With GAM, we obtain for AsCuIn₂Se₂(100) [I-4m2, no. 119] (8.4 Å thin film) an IP of 4.62 eV.
Calculations on a lead-for-lithium substitution (PbLi) in H₆LiNa₂Rh [Fm-3m, no. 225] (1-in-4 replacement) with DFT-LDA (remark: doubtful) yield a total spin moment per cell of 0.369 μ_B and a max. atomic spin moment ms of 0.047 μ_B.